Calculated properties

When the reaction SiH₄* + Br* → SiH₃* + HBr* on the Mo(110) surface is calculated with r²SCAN+rVV10//rev-vdW-DF2 (remark: not checked against measurements), the energy of reaction with all species adsorbed separately is 2.39 eV. We ran DFT (PBEsol) on wurtzite-structure ZnO alloyed with Mg at 50% cation-site occupancy, Mg atoms filling entire columns along c (monodomain state, Zn₂₄Mg₂₄O₄₈ cell at its equilibrium lattice parameters) (remark: not checked against measurements) and found that its C11 is 195 GPa, its C12 is 111 GPa, its C13 is 99 GPa, its C33 is 177 GPa and its C44 is 43 GPa. We ran r²SCAN ΔSCF on r²SCAN+rVV10 geometries on an O atom (in C4H12NO3Si; bonded to H and O; donating an H bond to O) of the adsorbed product of the step O-SiMe2(NMe2)* + O3 → O-SiMe(NMe2)(CH2-OOOH)* (earlier: SiMe2(NMe2)2 binds at O-H and loses NMe2 as HNMe2) on (101) surface of α-cristobalite SiO₂ with a single-silanol density of 4.9 nm⁻² (adsorption density 0.61 nm⁻²) (remark: not checked against measurements; the product may have lower forms; less sure, as electrons probably drifted into a level that the hole pulls down) and found that its O 1s binding energy shift relative to O bonded to O in gas-phase O₃ is -2.21 eV and its final-state term of the O 1s CLS (ref. O bound to O in gas-phase O₃) is -1.27 eV. When an ordered monolayer of the alcohol C18H38O (R-OH → RO* + H*, R = octadecyl, H* on a surface anion) on clean Cu₂O(111) is calculated with BEEF-vdW on rev-vdW-DF2 geometries (remark: not checked against measurements; a non-stoichiometric surface may be more stable; a small difference, which magnifies errors; at one density or more, not every molecule is bonded to the surface; at one density or more, protons moved, so the layer isn't quite the equation's product; at one density or more, includes a rearrangement of the surface), the differential reaction energy per molecule from 3.23 to 4.84 molecules/nm² (negative = favorable) is -1.5 eV.